DFT results

Within r2SCAN+rVV10, an isolated Au adatom on strained Rh(111) (in-plane εxx = εyy = −3%) (remark: this method missed its lab check on metal adatoms; the slab's magnetism may be an artefact) is found to have an atomic adsorption energy with respect to the isolated atom (negative means binding) of -3.385 eV. Within RPBE, a Fe monomer on Zn(0001) (remark: the same calculation in r2SCAN+rVV10 missed its lab check on metal adatoms) is found to have an atomic adsorption energy with respect to the isolated atom (negative means binding) of -1.779 eV. a single Co atom adsorbed on Ta(110) with 1/4 of the top-layer Ta atoms replaced by Co was studied in RPBE (remark: the same calculation in r2SCAN+rVV10 missed its lab check on metal adatoms; it's partly embedded in the top layer; functionals disagree on its spin; the slab's magnetism may be an artefact; the added element's arrangement is assumed), where its atomic adsorption energy with respect to the isolated atom (negative means binding) equals -4.356 eV. a lone W adatom on TiN(111) with a complete NH adlayer where the next N atoms would sit was studied in r2SCAN+rVV10 (remark: this method missed its lab check on metal adatoms; the adatom is metastable, as it's lower once it enters or rearranges the surface; it has partly or wholly broken a bond of the surface; an idealized termination), where its atomic adsorption energy with respect to the isolated atom (negative means binding) equals -5.710 eV. an isolated O atom on the clean (101) surface of anatase-phase TiO2 was studied in r2SCAN+rVV10 (remark: not checked against measurements), where its atomic adsorption energy with respect to the isolated atom (negative means binding) equals -2.148 eV. a single Ge adatom on Os(0001) was studied in r2SCAN+rVV10 (remark: not checked against measurements), where its atomic adsorption energy with respect to the isolated atom (negative means binding) equals -5.266 eV. an O monomer on Nb(100) was studied in RPBE (remark: not checked against measurements), where its atomic adsorption energy with respect to the isolated atom (negative means binding) equals -7.320 eV. Within PBEsol, a single W adatom on two layers of pseudomorphic Pd on Ru(0001) (remark: the same calculation in r2SCAN+rVV10 missed its lab check on metal adatoms; the added element's arrangement is assumed) is found to have an atomic adsorption energy with respect to the isolated atom (negative means binding) of -5.613 eV.